vdW-DF3-opt1 predicts that WGeSi (P-62m) (on the lattice of RuGeSi) (remark: doubtful) has a DOS near EF (about ±0.2 eV) of 0.553 states/eV per atom.

PBEsol+SOC gives In2MnZnF6 (Fm-3m) a maximum local spin moment of 4.537 μB and a maximum magnitude of the site-projected orbital moment of 0.000 μB.

PET-OMAD-S (machine-learned potential) gives rhombohedral LuSc2Ga2N5 (R-3m, #166) an elastic stiffness coefficient c44 of 82.70 GPa, a ν_VRH of 0.279, a vL (polycrystal) of 6.742 km/s, a shear sound speed (polycrystalline) of 3.732 km/s and a Debye temperature from elastic constants of 560.8 K.

GGA-PBEsol predicts that rhombohedral Sn2O3 (tin sesquioxide) (R-3, #148) has a mean clamped-ion dielectric constant of 4.741, a zero-frequency electronic refractive index (directional average) of 2.177 and a birefringence Δn (ne − no) of -0.104.

WC gives Na2InAsI6 (R3) a calculated smallest direct gap of 1.115 eV.

r²SCAN gives orthorhombic Ti2NbAl3 (Cmmm, #65) a ΔEf of -0.44 eV per atom.

PET-MAD-S 1.6 (machine-learned potential) predicts that Cd3Zn3SeTe5 (P3m1) (at 0.5 GPa) (remark: without LO-TO splitting) has a top zone-centre optical mode of 219 cm⁻¹.

HSE06 gives CoPS (Pmn21) (+2% uniaxial strain along [100]) a lattice parameter along the a axis of 3.435 Å, a unit cell dimension b of 4.388 Å, a length of lattice vector c of 5.371 Å, a density of 5.004 g cm⁻³, a mean distance to the closest neighbouring atom of 2.177 Å and a shortest P nearest-neighbour distance of 2.154 Å. In the lab, unstrained CoPS (pyrite-type derivative, tetragonal) shows a density of 5.08 g/cm³ (298 K, X-ray density).

GGA-PBEsol gives monoclinic RbSnInBr4Cl2 (C2, #5) a Cl–neighbour distance averaged over the 2 closest atoms of 2.683 Å and a Br–neighbour distance averaged over the 2 closest atoms of 2.823 Å.

HSE06 predicts that hexagonal Hf2In (P63/mmc, #194) has an atomic volume of 21.8 Å³/atom.

GGA-PBEsol gives Tl2SCl4IBr (I4mm) an average electron effective mass of 0.39 mₑ.

r2SCAN+SOC gives Pb4CdSTe4 (R-3m) (-0.8% biaxial strain in the (0001) plane) a calculated smallest direct gap of 0.278 eV.

r²SCAN gives trigonal In2Al4P3Sb3 (P3m1, #156) (biaxially strained by -1% in the (11-20) plane) a lowest ω_opt(Γ) (< 0 if imaginary) of 27.38 cm⁻¹.

HSE06 predicts that La3PbO2 (Fmmm) has an atomic volume of 23.7 Å³/atom.

LDA predicts that tetragonal Nb2PtCu (I4/mmm, #139) has a DOS near EF (about ±0.2 eV) of 0.681 states/eV per atom and an avg. Fermi velocity vF of 5.627 10⁵ m/s.

r²SCAN gives tetragonal Ca2IrGaN (P4/mmm, #123) a DOS near EF (about ±0.4 eV) of 0.436 states/eV per atom and a highest Gamma-point phonon wavenumber of the calculated cell of 873.0 cm⁻¹.

evGW0@r2SCAN gives LaYO3 (P21/m) a calculated energy band gap of 4.08 eV.

GGA-PBEsol predicts that tetragonal LiAgZnSiSe4 (I-4, #82) has a hole effective mass (harmonic mean over directions) of 0.825 mₑ, a G_VRH of 17.94 GPa, a VRH Young's modulus of 48.04 GPa, an elastic stiffness coefficient c11 of 65.74 GPa and an elastic stiffness coefficient c12 of 45.08 GPa.

r²SCAN gives orthorhombic Mg2HgZnSe4 (Pmm2, #25) a density of 5.017 g cm⁻³, a mean distance to the closest neighbouring atom of 2.527 Å, a lattice parameter along the a axis of 4.194 Å, a unit cell dimension b of 8.435 Å, a length of lattice vector c of 5.899 Å and a Se–neighbour distance averaged over the 4 closest atoms of 2.571 Å.

HSE12s+SOC gives orthorhombic Hf2TaVC4 (Cmmm, #65) a calculated energy band gap of 0.00 eV.

PET-OMat-S+D3(BJ) (machine-learned potential) gives tetragonal RbBaBi (P4/nmm, #129) (remark: without LO-TO splitting) a top zone-centre optical mode of 93 cm⁻¹.

r2SCAN+D3(BJ) gives orthorhombic SiGeS2Se2 (Imma, #74) an atomic volume of 25.4 Å³/atom.

PET-OMAD-S (machine-learned potential) gives orthorhombic CsYZnSe3 (Cmcm, #63) an average lattice thermal conductivity at 300 K of 1.204 W/mK and an isotopically pure lattice thermal conductivity κ_pure at 300 K, averaged over x, y and z of 1.214 W/mK.

GGA-PBEsol gives cubic Fe3S4 (iron(II,III) sulfide) (Fd-3m, #227) (remark: doubtful; without LO-TO splitting) a top zone-centre optical mode of 441 cm⁻¹.